{"compound": "Ni12Pt3Zn", "space_group": "No. 123", "method": "r²SCAN", "calculated band gap Eg [eV]": 0.00}
{"compound": "RbBa2BiO", "space_group": "No. 123", "method": "r2SCAN+rVV10", "calculated band gap Eg [eV]": 0.33}
{"compound": "AgNb13O33", "space_group": "No. 5", "method": "HSE06", "calculated band gap Eg [eV]": 3.11}
{"compound": "CuMnCrSe4", "space_group": "No. 74", "method": "HSE06", "calculated band gap Eg [eV]": 0.00}
{"compound": "CaFeO2Br", "space_group": "No. 12", "method": "HSE06", "calculated band gap Eg [eV]": 3.70}
{"compound": "C7H2ClF3O2", "space_group": "No. 14", "method": "r2SCAN+rVV10", "calculated band gap Eg [eV]": 3.12}
{"compound": "RbTl2VBr8", "space_group": "No. 10", "method": "HSE06", "calculated band gap Eg [eV]": 0.25}
{"compound": "Sc2O2Se", "space_group": "Fddd", "method": "HSE06", "calculated band gap Eg [eV]": 2.96}
{"compound": "Nd3AgSiS7", "space_group": "No. 173", "method": "HSE06", "remark": "4f levels left out", "calculated band gap Eg [eV]": 2.61}
{"compound": "La8O5N3", "space_group": "No. 166", "method": "r²SCAN", "calculated band gap Eg [eV]": 0.00}
{"compound": "Pb2TiO(SeO3)2ClF", "space_group": "P21", "method": "HSE06", "calculated band gap Eg [eV]": 3.74, "experimental value": "band gap = 3.34 eV (monoclinic)"}
{"compound": "PuHCl4", "space_group": "No. 2", "method": "HSE06", "calculated band gap Eg [eV]": 3.40}